Computed values

ωB97M-V//ωB97X-D3(BJ) predicts that the gas-phase reaction MoCp2 + Si(OH)(NH2)3 → MoH(OSi(NH2)3)Cp2 (second reactant: a molecular model of a silanol on nitride; surface modeled: silicon nitride) (remark: not checked against measurements) has a H(TS) − H(separated reactants) at 298 K on the singlet (S = 0) surface of 41.1 kJ mol⁻¹.
PW6B95-D3(BJ)//ωB97X-D3(BJ) gives the oxidative addition reaction Rh(Me-amd)(CO)2(g) + H2O(g) → RhH(Me-amd)(OH)(CO)2(g) (Me-amd: N,N'-dimethylacetamidinate) (remark: the same calculation in ωB97M-V missed its lab check on activation energies) a H(TS) − H(separated reactants) at 298 K on the singlet (S = 0) surface of 181.0 kJ mol⁻¹.
ωB97M-V//ωB97X-D3(BJ) predicts that the homogeneous gas-phase protolytic reaction between Rh(NH2)2F4 and NH3 producing Rh(NH2)3F3 and HF (remark: this method missed its lab check on activation energies) has an enthalpy of activation at 298 K relative to the separated reactants on the quartet path of 23.7 kJ mol⁻¹.
PBE0-D3(BJ)//ωB97X-D3(BJ) predicts that the homogeneous gas-phase protolytic reaction between SiBr3OCH3 and CH3OH producing SiBr2(OCH3)2 and HBr (remark: the same calculation in ωB97M-V missed its lab check on activation energies) has a H(TS) − H(separated reactants) at 298 K on the singlet (S = 0) surface of 47.9 kJ mol⁻¹.
PW6B95-D3(BJ)//ωB97X-D3(BJ) predicts that the gas-phase ligand exchange Rh(acac)(cod) + SiH2I2 → Rh(cod)I + SiH2IOC(CH3)(CHC(CH3)(O)) (acac: acetylacetonate, cod: 1,5-cyclooctadiene) (remark: not checked against measurements) has a H(TS) − H(separated reactants) at 298 K on the singlet (S = 0) surface of 33.6 kJ mol⁻¹.
ωB97M-V//ωB97X-D3(BJ) gives the gas-phase protonolysis Ir(hfac)(CO)2 + HCl → IrCl(CO)2 + Hhfac (Hhfac: hexafluoroacetylacetone (enol), hfac: hexafluoroacetylacetonate) (remark: this method missed its lab check on activation energies; the saddle lies below the separated products) a H(TS) − H(separated reactants) at 298 K on the singlet (S = 0) surface of 73.1 kJ mol⁻¹.
PW6B95-D3(BJ)//ωB97X-D3(BJ) gives the homogeneous gas-phase protolytic reaction between Hf(OH)3Cl and H2O producing Hf(OH)4 and HCl (remark: the same calculation in ωB97M-V missed its lab check on activation energies; the saddle lies below the separated products) a H(TS) − H(separated reactants) at 298 K on the singlet (S = 0) surface of 23.1 kJ mol⁻¹.
PBE0-D3(BJ)//ωB97X-D3(BJ) gives the homogeneous gas-phase protolytic reaction between SiH(CH3)3 and CH3CH2OH producing Si(CH3)3(OCH2CH3) and H2 (remark: the same calculation in ωB97M-V missed its lab check on activation energies) a H(TS) − H(separated reactants) at 298 K on the singlet (S = 0) surface of 132.3 kJ mol⁻¹.
ωB97M-V//ωB97X-D3(BJ) predicts that the gas-phase abstraction pathway from SiCl(CH3)3 + O to SiCl(CH2)(CH3)2 + OH (remark: this method missed its lab check on activation energies) has an enthalpy barrier at 298 K with respect to the free reactants on the triplet potential energy surface of 19.6 kJ mol⁻¹.
PW6B95-D3(BJ)//ωB97X-D3(BJ) gives the homogeneous gas-phase protolytic reaction between SiCl3OH and H2O producing SiCl2(OH)2 and HCl (remark: the same calculation in ωB97M-V missed its lab check on activation energies; part of the path wasn't followed, so the barrier may be higher) a H(TS) − H(separated reactants) at 298 K on the singlet (S = 0) surface of 64.4 kJ mol⁻¹.
r²SCAN-D4//ωB97X-D3(BJ) predicts that the homogeneous gas-phase protolytic reaction between Ir(OH)2F4 and H2O producing Ir(OH)3F3 and HF (remark: the same calculation in ωB97M-V missed its lab check on activation energies; strong spin-orbit coupling is left out) has an enthalpy of activation at 298 K relative to the separated reactants on the quartet path of 163.1 kJ mol⁻¹.
r²SCAN-D4//ωB97X-D3(BJ) predicts that the homogeneous gas-phase protolytic reaction between SiHCl2OH and H2O producing SiCl2(OH)2 and H2 (remark: the same calculation in ωB97M-V missed its lab check on activation energies) has a H(TS) − H(separated reactants) at 298 K on the singlet (S = 0) surface of 114.3 kJ mol⁻¹.
CCSD(T)//ωB97X-D3(BJ) gives the gas-phase protolysis BCl2OCH3 + CH3OH → BCl(OCH3)2 + HCl (remark: the same calculation in ωB97M-V missed its lab check on activation energies) a H(TS) − H(separated reactants) at 298 K on the singlet (S = 0) surface of 23.8 kJ mol⁻¹.
PW6B95-D3(BJ)//ωB97X-D3(BJ) gives the gas-phase oxidative addition Rh(hfac)(CO)2 + H2O → RhH(hfac)(OH)(CO)2 (hfac: hexafluoroacetylacetonate) (remark: the same calculation in ωB97M-V missed its lab check on activation energies) a H(TS) − H(separated reactants) at 298 K on the singlet (S = 0) surface of 185.8 kJ mol⁻¹.
ωB97M-V//ωB97X-D3(BJ) gives the gas-phase protolysis WOCl3I + HI → WOCl2I2 + HCl (remark: this method missed its lab check on activation energies) a H(TS) − H(separated reactants) at 298 K on the singlet (S = 0) surface of 53.9 kJ mol⁻¹.
PW6B95-D3(BJ)//ωB97X-D3(BJ) gives the homogeneous gas-phase protolytic reaction between Al(C2H5)2(CH3O) and CH3OH producing Al(C2H5)(CH3O)2 and C2H6 (remark: the same calculation in ωB97M-V missed its lab check on activation energies) a H(TS) − H(separated reactants) at 298 K on the singlet (S = 0) surface of -16.9 kJ mol⁻¹.